HISS run on MgRuIn (Pmmm) (remark: without LO-TO splitting) finished: highest zone-center phonon frequency = 313 cm-1
PBEsol run on Cu2InBSe4 (I-4) finished: lowest optical phonon at the zone centre (negative if imaginary) = 57.74 cm⁻¹
optB88-vdW run on LuAuGe (P63mc), +1% uniaxial strain parallel to [1-100] finished: density of states within about 0.2 eV of the Fermi level = 0.182 states/eV per atom
RPA@r2SCAN run on RbAsH2 (Imm2) (remark: doubtful: it includes the strain energy of another functional's geometry) finished: formation energy = -0.3 eV/atom